{"compound": "reaction Ru(EtCp)(dmpd)* → Ru(cyclo[C(CHCH3)CHCHCHCH])(dmpd)* + H* on Ru(0001) precovered with 7.5 NH per nm²", "system": "1.59 nm² cell, dmpd: 2,4-dimethylpentadienyl", "method": "harmonic transition-state theory on r2SCAN+rVV10//rev-vdW-DF2", "remark": "the same calculation in rev-vdW-DF2 missed its lab check on clean surfaces' barriers; any barrier to entering the layer is left out; may be too fast, as any rise to the separated fragments isn't counted", "log10(reaction probability per collision from the gas) at 300 °C, site blocking by the layer ignored": -1.8}
{"compound": "isolated neutral V–Br atom pair", "system": "putative electronic ground state", "method": "scalar-relativistic r2SCAN", "energy of the second-lowest electron configuration found relative to the lowest at r = 1.8 Å [eV]": 0.21, "energy of the second-lowest electron configuration found relative to the lowest at r = 2 Å [eV]": 0.08}
{"compound": "beta-silicon carbide", "system": "Ga incorporated on the Si sublattice (GaSi), defects of charge -1, ignoring scattering from mobile carriers", "method": "HSE06 (partly with r2SCAN force constants) + T-matrix and Boltzmann transport", "remark": "the same calculation in r2SCAN missed its lab check on dopants that give free carriers; the defect's scattering is probably a little low; may not be converged in the phonon mesh", "defect concentration for a 10% reduction in lattice thermal conductivity at room temperature [cm^-3]": 3.7e+18, "defect concentration for a 50% reduction in lattice thermal conductivity at room temperature [cm^-3]": 8.9e+19}
{"compound": "adsorbate-free Ru(0001) against model SiOCH (methylated a-SiO₂, 2.8 Si-bound CH₃ and 1.4 OH per square nanometre)", "system": "initial uptake of (benzene)(1,3-cyclohexadiene)ruthenium after the inhibitor (dimethylamino)trimethylsilane (100 Pa; a layer with a one-molecule gap in each cell wherever it stays, which leaves SiOCH with none), gas-phase precursor at a pressure of 10 Pa", "method": "transition-state theory on rev-vdW-DF2//r2SCAN+rVV10 (no better than guessing on published processes)", "remark": "this method missed its lab check on sticking probabilities; first steps on ideal surfaces, not a film's selectivity; one patch of a glass that a learned potential made; the limits are for a further step that takes 1 s or no time; the slab may have a lower form; this approach missed its lab check on selectivity; uptake on Ru(0001) may be too high; uptake on SiOCH may be too low", "lower estimate of log10 of the relative uptake rate, Ru(0001) vs. SiOCH, at T = 150 °C": 11.1, "lower estimate of log10 of the relative uptake rate, Ru(0001) vs. SiOCH, at T = 250 °C": 10.2, "lower estimate of log10 of the relative uptake rate, Ru(0001) vs. SiOCH, at T = 350 °C": 9.6, "upper bound on log10 of the uptake-rate ratio, Ru(0001) to SiOCH, at 150 °C": 14.4, "upper bound on log10 of the uptake-rate ratio, Ru(0001) to SiOCH, at 250 °C": 15.4, "upper bound on log10 of the uptake-rate ratio, Ru(0001) to SiOCH, at 350 °C": 16.1}
{"compound": "reaction Rh(C2H4)2(acac)(g) + 1/2 CH3CH2OH(g) → Rh(s) + 3/2 CH2CO(g) + 2 C2H4(g) + C2H2(g) + CO(g) + 5/2 H2(g)", "system": "acac: acetylacetonate", "method": "CCSD(T) with measured sublimation enthalpies", "ΔH_rxn(298 K) [eV]": 5.42}
{"compound": "gas-phase reaction PH2(NCO) → PH + HNCO", "method": "ωB97M(2)//PBE0-D3(BJ)", "remark": "not checked against measurements; the products need a change of spin", "HTS − H_reactants at 298 K, single step [kJ mol⁻¹]": 269.7}
{"compound": "aluminum antimonide (AlSb)", "system": "Cu interstitial (Cuᵢ)", "method": "DD-RSH-CAM", "remark": "the guest may have taken a host atom's site", "d_min(Cu–Al), q = -1 [Å]": 2.42}
{"compound": "silicon (Si)", "system": "Nb interstitial (Nbᵢ), charge 0, spin 1/2, about C3v symmetry, nucleus: Si with 4 Si at 2.32 to 2.48 Å and 1 Nb at 2.46 Å, 2.46 Å from the atom with the most spin, mean of 3 alike", "method": "HSE", "remark": "sensitive to the k-mesh; rough, as it's sensitive to the k-mesh; the isotropic part lacks core polarization", "Si-29 contact hyperfine constant [MHz]": 11.7, "²⁹Si dipolar hyperfine coupling T (A∥ = a_iso + 2T) [MHz]": -0.53}
{"compound": "the reaction IrF6* + Si* → IrF5* + SiF* on Ir(111) precovered with 7.8 Si per nm²", "system": "1.03 nm² cell", "method": "r2SCAN+rVV10//rev-vdW-DF2", "remark": "the same calculation in rev-vdW-DF2 missed its lab check on clean surfaces' barriers; the surface itself rearranges; an adsorbed state may be short-lived; it may split as it lands; only an estimate, as no saddle converged; the top lies below the separated reactants or products", "ΔE‡ from the separately adsorbed reactants [eV]": -1.04}
{"compound": "crystalline germanium (Fd-3m) with 8.1×10²⁰ cm⁻³ of silicon impurities occupying 1.85% of the lattice sites", "system": "periodically repeated neutral dopants, lattice constants fixed at the undoped r2SCAN values", "method": "r²SCAN", "mean linear eigenstrain of the cell [%]": -0.087, "(Δa/a)/N_dopant [Å³]": -1.07}
{"compound": "Ti at the Σ7 [1̄11] symmetric tilt boundary with a (321) boundary plane in bcc Mo", "system": "Mo-site substitution, d = 2.3 Å from the GB plane, GB area per solute 0.93 nm²", "method": "r²SCAN", "remark": "this method missed its lab check", "energy change on moving the solute from a substitutional site in bulk Mo to the segregation site [eV]": 0.13}
{"compound": "reactant complex of the gas-phase reaction Al(CH3CH(CH3)O)(CH3)2 + cyclo[OSiH2OSiH2] → Al(OSiH2OSiH2CH3)(CH3CH(CH3)O)(CH3)", "system": "singlet; second reactant: a molecular model of a siloxane ring of two Si; surface modeled: silica", "method": "PW6B95-D3(BJ)//ωB97X-D3(BJ)", "remark": "not checked against measurements", "enthalpy relative to the separated reactants at 298 K [kJ mol⁻¹]": -79.6}